GGA-PBEsol gives CdF2 (space group Pbcn) (remark: doubtful) a hole mass (harmonic mean over directions) of 2.527 m_e.
DFT-LDA predicts that WMoSe2Te2 (space group P-6m2) has a hole mass (harmonic mean over directions) of 0.589 m_e.
DFT-LDA gives GaAuF₄ (space group Cmmm) (remark: doubtful: the gap is so narrow that the bands may be inverted) a hole mass (harmonic mean over directions) of 1.918 m_e.
GGA-PBE gives InAl4As3Sb2 (space group R3m) a hole mass (harmonic mean over directions) of 0.199 m_e.